| formula | theory | remark | result |
|---|---|---|---|
| single adatom of Co on Al(111) with one quarter of its top-layer sites taken by Ta | RPBE | not checked against measurements; the adatom is metastable, as it's lower once it enters or rearranges the surface; functionals disagree on its spin; the added element's arrangement is assumed | hopping diffusion barrier in the easiest direction 0.587 eV |
| Y/1T-SnS2 monolayer (single adatom) | rev-vdW-DF2 | the same calculation in r2SCAN+rVV10 missed its lab check on barriers | hopping diffusion barrier in the easiest direction 1.091 eV |
| one In adatom on 4H-polytype SiC(0001) with every top Si capped by one H | r2SCAN+rVV10 | this method missed its lab check on barriers; may depend on the cell and k-mesh | hopping diffusion barrier in the easiest direction 0.025 eV |
| one adsorbed Ti atom on a (111)-oriented Au substrate compressed by 1.5% along both in-plane directions | r2SCAN+rVV10 | not checked against measurements; the adatom is metastable, as it's lower once it enters or rearranges the surface | hopping diffusion barrier in the easiest direction 0.025 eV; barrier for exchange with a surface atom 0.364 eV |
| single Al adatom on monolayer h-BN under 1.5% of biaxial tension | r2SCAN+rVV10 | this method missed its lab check on barriers | hopping diffusion barrier in the easiest direction 0.042 eV |
| Ag adatom on monolayer MoS2, biaxial tensile strain ε = 1.5%, single-adatom limit | DFT (PBEsol) | the same calculation in r2SCAN+rVV10 missed its lab check on barriers | hopping diffusion barrier in the easiest direction 0.078 eV |
| a single Bi adatom on W(110) | r2SCAN+rVV10 | this method missed its lab check on barriers | hopping diffusion barrier in the easiest direction 0.573 eV |
| single adatom of Co on Cu(100) with one quarter of its top-layer sites taken by Ir | DFT (PBEsol) | not checked against measurements; the adatom is partly embedded, or the surface buckles under it; the added element's arrangement is assumed | hopping diffusion barrier in the easiest direction 0.629 eV |
| a single H adatom on Ru(10-10) | DFT (PBEsol) | the same calculation in r2SCAN+rVV10 missed its lab check on barriers | hopping diffusion barrier in the easiest direction 0.128 eV |
| single F adatom on the Pt(100) surface | RPBE | the same calculation in r2SCAN+rVV10 missed its lab check on barriers | hopping diffusion barrier in the easiest direction 0.096 eV |
| a single Re adatom on bare MgO(100) | DFT (PBEsol) | the same calculation in r2SCAN+rVV10 missed its lab check on barriers; assumes that the spin changes freely along the path | hopping diffusion barrier in the easiest direction 0.674 eV |
| a single Au adatom on Nb(100) | DFT (PBEsol) | the same calculation in r2SCAN+rVV10 missed its lab check on barriers | hopping diffusion barrier in the easiest direction 0.658 eV; barrier for exchange with a surface atom 1.077 eV |